Calculated properties

We ran r2SCAN meta-GGA on NbInBa4O8 (C2/m) (+3% biaxial strain in the (100) plane, other dimensions held) and found that its energy relative to the unstrained cell is 20.21 meV/atom and its mean in-plane stress, positive in tension is 6.334 GPa.

We ran PET-OMAD-S (machine-learned potential) on Mo2WNb (Pm) (+2% biaxial strain in the (001) plane, other dimensions held) and found that its energy relative to the unstrained cell is 20.35 meV/atom and its mean in-plane stress, positive in tension is 9.832 GPa.

We ran PET-MAD-S 1.6 (machine-learned potential) on MoTi3Si3Ge (Pm) (+3% biaxial strain in the (001) plane) and found that its energy relative to the unstrained cell is 20.75 meV/atom and its mean in-plane stress, positive in tension is 7.343 GPa.

When Pt2Si (P-62m) (-2.4% biaxial strain in the (0001) plane) is calculated with MACE-MPA-0 (machine-learned potential), the energy relative to the unstrained cell is 9.272 meV/atom and the mean in-plane stress, positive in tension is -5.367 GPa.